crystal & case & theory & partial charge on the central Si from IAO population analysis [e] & charge of the departing Si atom in the intrinsic atomic orbital basis [e] & Wiberg bond index of the newly formed Si–F bond \\
\hline
the second intermediate in the aqueous cleavage of the Si-Si bond of Si(GeH3)2(OH)-SiH3 (a cluster model of SiGe) by HF2⁻ & 3 further explicit waters, etchant at 1 mol/L, associative path; at this point: with the bond broken and a new group on the center & ωB97M-V/SMD//B3LYP-D4 & 1.17 & -0.21 & 0.58 \\